Simulation summary

With r2SCAN+SOC, we obtain for As1 P1 S4 Sc6 (C2/m, no. 12) an electronic DOS in a window of about ±0.4 eV centered on the Fermi energy of 0.439 states/eV per atom.
Calculations on Zr2AuAg (P4mm) with AM05 yield a V/N of 19.3 Å3/atom.
With PET-OMat-S+D3(BJ) (machine-learned potential), we obtain for Al1 Br2 Cl4 Lu1 (P1, no. 1) a G$_{VRH}$ of 8.27 GPa, a Young's modulus (Voigt–Reuss–Hill average) of 21.33 GPa, a highest zone-center phonon frequency of the computed cell of 348.9 cm^-1, an alloy formation enthalpy from the C2 parent compounds LuAlCl$_{6}$ and LuAlBr$_{6}$ of 1.874 meV atom⁻¹ and a Poisson's ratio (Voigt–Reuss–Hill average) of 0.289.
Calculations on Ag3Cu (I4/mmm) with PET-MAD-S 1.6 (machine-learned potential) yield an elastic modulus C$_{44}$ of 65.00 GPa and a Poisson's ratio (Voigt–Reuss–Hill average) of 0.312.
With GGA-PBEsol, we obtain for As1 O2 Sb1 Y2 Zn2 (P4mm, no. 99) (remark: doubtful) a direction-averaged lattice contribution to the thermal conductivity at 300 K of 3.126 W/(m·K), a lattice thermal conductivity parallel to c (300 K) of 1.913 W/(m·K) and an isotopically pure lattice thermal conductivity κ$_{pure}$ at 300 K, averaged over x, y and z of 3.137 W/(m·K).
Calculations on TaZr$_{2}$Mn intermetallic (Immm, no. 71) with HSE06 hybrid DFT yield a K$_{0}$ of 141 GPa.
With PET-OMat-S+D3(BJ) (machine-learned potential), we obtain for LaYSe$_{3}$ (lanthanum yttrium selenide) (Pnma, no. 62) a lowest ω$_{opt}$(Γ) (< 0 if imaginary) of 23.03 cm^-1.
With mTASK, we obtain for half-Heusler HfPtGe (F$\bar{4}$3m, no. 216) a computed energy gap of 1.56 eV.
With GGA-PBEsol, we obtain for Hf$_{2}$NbGe (hafnium niobium germanide) (P4/mmm, no. 123) an electronic DOS in a window of about ±0.2 eV centered on the Fermi energy of 0.713 states/eV per atom, a mean Fermi velocity ⟨v$_{F}$⟩ of 3.656 10⁵ m/s, a G$_{VRH}$ of 54.79 GPa, a Young's modulus (Voigt–Reuss–Hill average) of 145.3 GPa, an elastic modulus C$_{11}$ of 187.9 GPa and an elastic modulus C$_{12}$ of 133.3 GPa.
Calculations on AlTe (aluminum telluride) (I4/mcm, no. 140) with optB86b-vdW (remark: doubtful: it includes the strain energy of another functional's geometry) yield a formation energy from the elements of -0.18 eV/atom.
Calculations on As3 In4 Sb1 (Pmm2, no. 25) with r2SCAN meta-GGA yield a lowest ω$_{opt}$(Γ) (< 0 if imaginary) of 43.46 cm^-1.
With PBEsol+SOC, we obtain for MgZr$_{3}$ intermetallic (Pm$\bar{3}$m, no. 221) (remark: doubtful) a mean Fermi velocity ⟨v$_{F}$⟩ of 2.257 10⁵ m/s.